Computed values

monoclinic HfO2, Li(i)–Sc(Hf), charge +1, spin 1/2, about C1 symmetry, nucleus: Hf with 7 O at 2.04 to 2.21 Å, 2.21 Å from the atom with the most spin | DD-PBE0 on HSE06 geometries (remark: the isotropic part lacks core polarization) | ¹⁷⁷Hf isotropic hyperfine parameter a_iso -13.1 MHz | ¹⁷⁷Hf anisotropic hyperfine parameter b (A∥ = a + 2b) -0.52 MHz